DFT results

Q: What does LAK on r2SCAN geometries give for an H atom (neighbours Zn at 1.58 Å (which has 2 O), Zn at 1.88 Å (4 O); nearest O at 2.47 and 2.62 Å) at an O vacancy with one H 2.3 Å away (charge 0; as H on metal; the missing O was bonded to 1 Ga and 2 Zn; the metals nearest to the vacant site are Ga at 1.6 Å, Zn at 2.0 Å, Zn at 2.7 Å, Ga at 3.0 Å and Ga at 3.7 Å) in amorphous InGaZnO4 of low density (5.53 g/cm³) (remark: a learned potential made the glass; the structure isn't a minimum in HSE06; it may ionize in a larger cell; this form is never the stable one in HSE06)?
A: The s-projected atomic spin population (PAW sphere) is 0.054 electrons.

Task: estimate the DFT-r2SCAN result for an H atom (neighbours Ga at 1.61 Å (which has 3 O), In at 2.33 Å (4 O); nearest O at 2.37 and 2.56 Å) at an O vacancy with one H 2.8 Å away (charge 0; as H on metal; the missing O was bonded to 1 In and 2 Ga; the metals nearest to the vacant site are Ga at 2.1 Å, In at 2.2 Å, Ga at 2.6 Å, In at 2.8 Å and Ga at 3.2 Å) in amorphous In-Ga oxide (In:Ga = 1:5) (remark: a learned potential made the glass; this form is never the stable one in HSE06).
Answer: s-projected atomic spin population (PAW sphere) 0.007 electrons